Simulation summary

| crystal | case | method | remark | IR intensity per cell with the field normal to the surface [km/mol] |
|---|---|---|---|---|
| α-cristobalite SiO2(101) with 4.9 single silanols per nm² | band of the symmetric Si-C stretch of CH3 bonded to Si (one mode per cell) at the reacting site after the step O-H* + SiMe3(NMe2) → O-SiMe3* + HNMe2, 1.6 nm² cell | rev-vdW-DF2 | not checked against measurements; the product may have lower forms; less sure, as it couples to atoms that were held | 4.0 |